Computed values

Zn2AsN3 in Imm2, orthorhombic, temperature: 300; Boltzmann equation in PET-MAD, on a structure that the potential relaxed and DFT didn't; average phonon thermal conductivity at 300 K from Boltzmann transport with an ML potential: 45.83 W/m-K; highest principal lattice thermal conductivity at 300 K from the Peierls–Boltzmann equation with a machine-learned force field: 48.55 W/m-K; Boltzmann-transport lattice thermal conductivity κl along the poorest-conducting direction at 300 K from a machine-learned force field: 44.10 W/m-K; ratio of maximum to minimum directional lattice thermal conductivity at 300 K from the Boltzmann transport equation with a machine learning interatomic potential: 1.10; average isotopically pure lattice thermal conductivity at 300 K (BTE, machine-learning potential): 49.16 W/m-K; mean ratio of phonon linewidth to phonon frequency at 300 K from the Boltzmann equation with MLIP force constants: 0.75 %
Au3InO6 in C2/m, monoclinic, temperature: 900, bands: hse06, carriers: electrons, doping: 19; r²SCAN's bands fitted to HSE06's (with spin-orbit coupling); Eg used (HSE06+SOC): 2.54 eV